DFT results

At the DFT (PBEsol) level, intermetallic NbPt2 (space group Fd-3m, #227) (remark: doubtful: two programs disagree under PBEsol) shows a K0 of 269 GPa. At the MACE-MPA-0 (machine-learned potential) level, AlTaN2O (space group P4mm, #99) (at 10 GPa) (remark: doubtful: it relaxed to a cell whose proportions differ from the given one's by over 8%) shows a K0 of 198 GPa. At the PET-OMat-S+D3(BJ) (machine-learned potential) level, HfZr2PtSe8 (space group P1) shows a K0 of 38 GPa. According to r2SCAN meta-GGA, Mg4PdCu3 (space group P4/mmm) has a K0 of 83 GPa. At the SevenNet-0 (machine-learned potential) level, intermetallic FeIr3Ni2 (space group Cmmm, #65) (on the lattice of FeCo3Ni2) shows a K0 of 548 GPa. According to SevenNet-l3i5 (machine-learned potential), the rhodium palladium phosphide RhPdP (space group P4/nmm, #129) has a K0 of 188 GPa. At the PET-OMat-S (machine-learned potential) level, the cobalt nickel sulfide Co3NiS6 (space group R-3, #148) shows a K0 of 80 GPa. According to MACE-MPA-0 (machine-learned potential), intermetallic Mn3Pd (space group P-4m2, #115) (remark: doubtful) has a K0 of 99 GPa. At the SevenNet-l3i5 (machine-learned potential) level, intermetallic RuRhCo2Al4 (space group I4/mmm, #139) shows a K0 of 202 GPa. At the MACE-MPA-0 (machine-learned potential) level, CrFe2Rh (space group I-4m2) shows a K0 of 152 GPa. According to DFT (PBEsol), YIn4 (space group P21/m) has a K0 of 59 GPa. According to PET-OMAD-S (machine-learned potential), Hf3NiO (space group Cmcm) has a K0 of 160 GPa. At the DFT (PBEsol) level, NaAg2VS3Se (space group Cm, #8) shows a K0 of 18 GPa. According to DFT (PBEsol), intermetallic LiLuNiSn (space group F-43m, #216) has a K0 of 101 GPa. At the PET-MAD-S 1.6 (machine-learned potential) level, the indium gallium aluminum phosphide In4GaAlP6 (space group Cm, #8) shows a K0 of 69 GPa. According to EAM (force field), intermetallic Ta3Ni (space group Pm-3n, #223) has a K0 of 139 GPa. At the MACE-MPA-0 (machine-learned potential) level, intermetallic V7Ni (space group I4/mmm, #139) shows a K0 of 197 GPa. According to r2SCAN meta-GGA, InGaPSb (space group P2221, #17) has a K0 of 59 GPa. At the DFT (PBEsol) level, intermetallic ZrAlNi6 (space group P4/mmm, #123) shows a K0 of 197 GPa. According to r2SCAN meta-GGA, the calcium palladium germanide CaPd3Ge (space group Imma, #74) has a K0 of 63 GPa. At the r2SCAN meta-GGA level, intermetallic Sc4FePd2Zn (space group R-3m, #166) shows a K0 of 110 GPa. At the DFT (PBEsol) level, intermetallic Zr5Zn4Al (space group P4/mmm, #123) shows a K0 of 113 GPa. According to MACE-MPA-0 (machine-learned potential), the palladium gallium phosphide Pd5GaP (space group P4/mmm, #123) has a K0 of 152 GPa. According to MACE-MPA-0 (machine-learned potential), elemental tin (Sn) (space group Fm-3m, #225) has a K0 of 51 GPa. As measured, Sn (I41/amd) has a bulk modulus of 58.2 GPa (cast). According to r2SCAN meta-GGA, CaNb2Se6 (space group C2/m) has a K0 of 39 GPa. According to DFT (PBEsol), Ac2NOCl (space group P3m1, #156) has a K0 of 65 GPa. At the PET-MAD-S 1.6 (machine-learned potential) level, BaPbPCl (space group R3m) shows a K0 of 18 GPa. According to DFT-LDA, the barium strontium indium phosphide BaSrIn2P2 (space group P-3m1, #164) has a K0 of 51 GPa. According to HSE06 hybrid DFT, La2PtAuGa4Al8 (space group I4/mmm) has a K0 of 95 GPa. At the PET-OMat-S (machine-learned potential) level, Ti3Te2Se (space group R32, #155) shows a K0 of 96 GPa. At the PET-OMat-S (machine-learned potential) level, intermetallic CoPt4Ni2Cu (space group P4mm, #99) shows a K0 of 196 GPa. According to r2SCAN meta-GGA, intermetallic Sc2OsPd (space group P4/mmm, #123) has a K0 of 144 GPa.